First-principles data

Crystal & Space group & Method & Calculated minimum direct energy gap [eV] & m$_{h}$* (harmonic average over directions) [mₑ] \\
\hline
S1 Te3 W2 & P$\bar{3}$m1, trigonal & hybrid DFT (HSE06) & 1.459 & 0.580 \\